reaction Mo((CH3)3CN)2(N(CH3)2)2(g) + 2/3 (CH3)2NNH2(g) → Mo(s) + 8/3 CH3C(CH3)NH(g) + 5/3 HN(CH3)2(g) + CH3NCH2(g) / ωB97M-V with measured sublimation enthalpies (remark: this method missed its lab check) / enthalpy of reaction at 298 K 0.01 eV
reaction Rh(acac)(CO)2(g) + 27/4 O2(g) → Rh(s) + 7 CO2(g) + 7/2 H2O(g), acac: acetylacetonate / ωB97M(2) with measured sublimation enthalpies (remark: the same calculation in ωB97M-V missed its lab check) / enthalpy of reaction at 298 K -29.90 eV
Ru(s) formation from RuCl4(g) and 4 SiH(CH3)3(g) with 4 SiCl(CH3)3(g) and 2 H2(g) as by-products / CCSD(T) with measured sublimation enthalpies / enthalpy of reaction at 298 K -7.08 eV
reaction IrCl(CO)3(g) + 1/4 Si2H6(g) → Ir(s) + 1/2 SiCl2(g) + 3 CO(g) + 3/4 H2(g) / CCSD(T) with measured sublimation enthalpies / enthalpy of reaction at 298 K 1.24 eV